Calculated properties

DFT (r2SCAN) run on Ca4Ni3(CN)2C (space group C2/m) finished: average Ca Bader charge = 1.40 e, average Ni Bader charge = -0.21 e, average C Bader charge = -0.49 e, average N Bader charge = -1.75 e
r2SCAN+U+rVV10 run on cubic rubidium calcium vanadium chloride Rb2CaVCl6 (space group Fm-3m) finished: average Rb Bader charge = 0.89 e, average Ca Bader charge = 1.58 e, average V Bader charge = 1.46 e, average Cl Bader charge = -0.80 e
r2SCAN+rVV10 run on triclinic cesium mercury indium bromide Cs2HgIn2Br6 (space group P-1) finished: average Cs Bader charge = 0.85 e, average Hg Bader charge = -0.02 e, average In Bader charge = 1.02 e, average Br Bader charge = -0.62 e
DFT (r2SCAN) run on La2MgPd3Si4 (space group P-4m2) finished: average La Bader charge = 1.56 e, average Mg Bader charge = 1.56 e, average Pd Bader charge = -1.14 e, average Si Bader charge = -0.31 e
DFT (r2SCAN) run on rhombohedral RbIF6 (space group R-3) finished: average Rb Bader charge = 0.94 e, average I Bader charge = 3.10 e, average F Bader charge = -0.67 e
r2SCAN+rVV10 run on orthorhombic barium zinc scandium selenide Ba2ZnScSe5 (space group Cmc21) finished: average Ba Bader charge = 1.44 e, average Zn Bader charge = 0.76 e, average Sc Bader charge = 1.80 e, average Se Bader charge = -1.09 e
r2SCAN+rVV10 run on Y8Ge3CTe4 (space group R-3m) finished: average Y Bader charge = 1.75 e, average Ge Bader charge = -2.06 e, average C Bader charge = -2.32 e, average Te Bader charge = -1.37 e
r2SCAN+rVV10 run on rhombohedral indium titanium telluride InTiTe2 (space group R3m) finished: average In Bader charge = 0.52 e, average Ti Bader charge = 1.41 e, average Te Bader charge = -0.97 e
DFT (r2SCAN) run on monoclinic calcium tin nitride Ca3Sn2N2 (space group P21/m) finished: average Ca Bader charge = 1.42 e, average Sn Bader charge = -0.30 e, average N Bader charge = -1.83 e
DFT (r2SCAN) run on orthorhombic intermetallic YSc5Zn6 (space group Immm) finished: average Y Bader charge = 1.47 e, average Sc Bader charge = 1.45 e, average Zn Bader charge = -1.45 e
r2SCAN+rVV10 run on monoclinic CrKP2Se7 (space group C2) finished: average K Bader charge = 0.86 e, average Cr Bader charge = 1.27 e, average P Bader charge = 0.52 e, average Se Bader charge = -0.45 e
DFT (r2SCAN) run on monoclinic intermetallic NbPd2Pt3 (space group P21/m) finished: average Nb Bader charge = 1.68 e, average Pd Bader charge = -0.15 e, average Pt Bader charge = -0.46 e